Calculated properties

- wurtzite GaAs: PET-MAD-S 1.6 (machine-learned potential) energy relative to the NiAs-type phase -438.5 meV atom⁻¹
- Y₆ScAlN₈ in P2/m, no. 10, +0.5% [100] uniaxial strain: DFT-PBEsol strain energy E_s 0.250 meV atom⁻¹, σ_uniaxial (tensile > 0) 1.307 GPa
- Hf3SiO8 in P2/m, at 10 GPa: DFT-PBEsol electron effective mass m* 0.62 m_0
- Hf₃TiO₈ in C222, no. 21: DFT-r2SCAN (remark: doubtful: it includes the strain energy of another functional's geometry) heat of formation -3.74 eV/atom
- K₂LiFeF₆ in P3̄m1, no. 164: PBE+U calculated electronic band gap 3.51 eV
- MnFe2Ni9 in P4/mmm, +1% biaxial strain in the (001) plane: MACE-MPA-0 (machine-learned potential) volume per atom 11.4 Å^3/atom
- Ge₅SiN₈ in I4̄, no. 82: DFT (LDA) (remark: doubtful: it includes the strain energy of another functional's geometry) heat of formation -0.57 eV/atom
- ZrSiC₂ in Cm, no. 8: TPSS electron effective mass m* 0.64 m_0